HSE06 predicts that VTiTaC3 (space group C2) has a calculated band gap of 0.0 eV. HSE06 gives Ga3AlAs3N (space group R3m) a formation energy of -0.3 eV/atom. HSE06 predicts that BaAlGa2Si (space group I4mm) has a bulk modulus of 58 GPa. OFR2 gives Hf2AlN MAX phase a formation energy of -1.2 eV/atom. MACE-MPA-0 (machine-learned potential) gives Li3AuSe2 (space group R-3c) a lowest optical phonon at the zone centre (negative if imaginary) of 49.74 cm⁻¹. PBEsol predicts that KSrHgAs (space group F-43m) has a volume of 29 Å³/atom. r2SCAN+SOC gives InGa2As2Sb (space group Cm) a formation energy of -0.3 eV/atom. PBEsol gives ordered CsCl0.25Br0.75 (space group Pm-3m) (at the lattice parameters of Fr4ClBr3) (remark: without LO-TO splitting) a highest zone-center phonon frequency of 68 cm-1. WC predicts that YHfSb (space group I4/mmm) has a volume of 24 Å³/atom. PBEsol predicts that CaNb2O6 (space group C2/m) (-0.5% biaxial strain in the (001) plane) has an energy relative to the unstrained cell of 0.459 meV/atom and a mean in-plane stress, positive in tension of -1.073 GPa. PBEsol gives LaRuGe2 (space group R-3m) (remark: without LO-TO splitting) a highest zone-center phonon frequency of 227 cm-1. PBEsol predicts that Y2O2Se (space group P-3m1) (+1.2% biaxial strain in the (0001) plane) has a volume of 17 Å³/atom. r2SCAN gives BeZn4Se5 (space group R3m) a formation energy of -0.8 eV/atom. optPBE-vdW predicts that Hf5Pt3 (space group P-4m2) (+2% uniaxial strain parallel to [001]) has a volume of 19 Å³/atom. PBEsol gives LaScO3 (space group P21/m) a shear modulus (Hill average) of 47.14 GPa, a Young's modulus (Hill average) of 122.6 GPa, a Poisson's ratio (Hill average) of 0.301, a longitudinal speed of sound in a polycrystal of 5.785 km/s and a transverse speed of sound in a polycrystal of 3.088 km/s. PBEsol predicts that MgIn2ZrN4 (space group I-42m) has a volume of 15 Å³/atom.